Calculated properties

[PBEsol] one Mn atom adsorbed on the Cu(111) slab with an applied equibiaxial tensile strain of 1.5% (remark: the same calculation in r2SCAN+rVV10 missed its lab check on metal adatoms): adsorption energy from the free atom (negative if bound) = -2.892 eV
[LDA] monolayer TiOBr2 (NbOI2 type), with the ferroelectric distortion removed, ferroelectric-phase lattice kept (remark: not checked against measurements): energy relative to the polar form = 63.90 meV per 8-atom cell
[B2GP-PLYP-D3(BJ)//ωB97X-D3(BJ)] gas-phase dissociative ionization e⁻ + GaCl2(iPr-amd) → GaCl(iPr-amd) + Cl⁺ + 2 e⁻, iPr-amd: N,N'-diisopropylacetamidinato (remark: not checked against measurements): thermochemical threshold energy at 0 K = 17.45 eV
[DD-RSH-CAM] Ga3AlP4 (P-43m), As-on-Al substitution, chemically ordered alloy: distance from the As atom to its nearest neighbour, P (charge +2) = 2.34 Å, displacement of the As atom from the lattice site (charge +2) = 0.01 Å, distance from the As atom to its nearest neighbour, P (charge -1) = 2.38 Å, displacement of the As atom from the lattice site (charge -1) = 0.99 Å
[optB88-vdW//rev-vdW-DF2] N2H4 on Ru(10-15) with 1.2 chd nm⁻² preadsorbed, 1.69 nm² cell, chd: 1,3-cyclohexadiene (remark: the same calculation in rev-vdW-DF2 missed its lab check on clean surfaces): adsorption energy (negative if bound) = -1.59 eV
[HSE06 (partly with r2SCAN force constants) + T-matrix and Boltzmann transport] α-Al2O3, Sc-on-Al substitution, charge state -1, 1 unpaired electron, free-carrier scattering neglected, defect concentration 1×10²⁰ cm⁻³, directionally averaged (remark: the same calculation in r2SCAN missed its lab check on dopants that give free carriers; the defect's scattering is probably a little low; leaves out scattering by the defect's spin or reorientation): lattice thermal conductivity at 300 K (free paths limited by boundaries to 20 nm) = 10.8 W/(m K), lattice thermal conductivity at 300 K (free paths limited by boundaries to 100 nm) = 16.9 W/(m K), lattice thermal conductivity at 300 K (free paths limited by boundaries to 1000 nm) = 24.4 W/(m K)
[harmonic transition-state theory on r2SCAN+rVV10//rev-vdW-DF2] reaction RhCp(CO)2* → Rh(cyclo[CCHCHCHCH])(CO)2* + H* on Rh(211) (remark: the same calculation in rev-vdW-DF2 missed its lab check on barriers; an adsorbate's ring lies on the surface, and has nearly left its metal; the barrier may be too low, as DFT didn't follow the whole path; it probably has a faster way to split; the slab's lower magnetic state isn't used): log10 of the backward rate constant in s⁻¹ (300 °C, per site at unit coverages) = 8.4
[r2SCAN] interstitial Sn in amorphous Ta3N5, charge q = +4, average of all cells (remark: a learned potential made the glass): Bader charge of Sn (at the transition state of migration) = 2.08 e, net spin moment (at the transition state of migration) = 0.0 μB, distance from Sn to its nearest atom (at the transition state of migration) = 1.97 Å, strain energy of the glass (at the transition state of migration) = 6.61 eV
[HSE06 on r2SCAN geometries] amorphous Ga-Zn oxide (Ga:Zn = 1:5), O atom (bonded to 1 Ga and 3 Zn; 2.98 Å from the defect) at an O vacancy (charge 0; the missing O was bonded to 4 Zn; nearest metals Zn at 1.6 Å, Zn at 1.7 Å, Zn at 1.9 Å, Zn at 2.4 Å and Zn at 3.1 Å) (remark: such values missed their lab check; a learned potential made the glass; the sign means little, as η is near 1): quadrupole coupling C_Q of ¹⁷O = 2.99 MHz
[rev-vdW-DF2] the reaction SiH3CH3* → CH3* + SiH3* on Si-terminated MnP-type RhSi(011) (axes b < a < c) precovered with 8.8 Cl per nm², 1.58 nm² cell (remark: this method missed its lab check on clean surfaces' barriers; the saddle has no imaginary mode on a rigid slab): reverse activation barrier from the separately adsorbed products = 1.26 eV, energy of the transition state relative to the gas-phase reactant = 0.53 eV
[r2SCAN on HSE06 geometries] diamond cubic Si, substitutional Au dopant next to interstitial Fe, charge 0, spin 3/2, about Cs symmetry, nucleus: Fe with 9 Si at 2.40 to 2.91 Å and 1 Au at 2.56 Å, part of the defect and with the most spin (remark: transition-metal guests' couplings missed their lab check; the orbital term is left out, and may be large): isotropic ⁵⁷Fe hyperfine coupling a = 0.18 MHz, axial ⁵⁷Fe hyperfine coupling b (A∥ = a + 2b) = 1.48 MHz
[PBEsol] superlattice of alternating (001) layers of anatase TiO2 and SnO2, alternating 2 and 1 cation layers, stress-free, space group I41/amd, axes of the ideal anatase cell with a ≤ b (remark: the same calculation in r2SCAN+rVV10 missed its lab check): soft-mode frequency along a = 109 cm-1, soft-mode frequency along b = 109 cm-1, soft-mode frequency along c = 392 cm-1, soft-mode share of the ionic permittivity along a = 0.55, soft-mode share of the ionic permittivity along b = 0.55, soft-mode share of the ionic permittivity along c = 0.81
[LAK on r2SCAN geometries] amorphous In-Ga-O with In:Ga = 1:2, 48 Ga atoms, quenched sample no. 5, free of defects (remark: such values missed their lab check; a learned potential made the glass): mean size of the quadrupole coupling C_Q of ⁷¹Ga (over all) = 16.0 MHz, mean size of the quadrupole coupling C_Q of ⁷¹Ga (over the 21 bonded to 4 O) = 16.6 MHz, mean size of the quadrupole coupling C_Q of ⁷¹Ga (over the 27 bonded to 5 O) = 15.5 MHz
[r2SCAN on HSE06 geometries] baddeleyite-type HfO2, W-on-Hf substitution next to a vacant O site, charge +2, spin 1, on the O site with 3 Hf at a mean 2.08 Å, about C1 symmetry, nucleus: Hf with 7 O at 2.04 to 2.23 Å, 3.37 Å from the atom with the most spin: net spin on the atom (in its Voronoi cell) = 0.009 electrons
[CCSD(T) with measured sublimation enthalpies and rev-vdW-DF2's formation energy of the solid] reaction 7/3 AlH3(N(CH3)3)(g) + 1/3 [CuI]3(g) → CuAl2(s) + 1/3 AlI3(g) + 7/3 N(CH3)3(g) + 7/2 H2(g): reaction enthalpy at 298 K = -0.69 eV
[rev-vdW-DF2] hydroxylated α-cristobalite SiO2(101) (single silanols, 4.9 OH/nm²), band of the O-H stretch of OH bonded to Sn (one mode per cell) at the reacting site after the step Sn-O-H* + HfCl4 → Sn-O-HfCl3* + HCl (earlier: SnCl4 binds at O-H and loses Cl as HCl, then H2O replaces the grafted group's Cl with OH, releasing HCl (three times)), A_cell = 1.6 nm² (remark: such values missed their lab check in r2SCAN+rVV10; the product may have lower forms): harmonic wavenumber = 3660 cm-1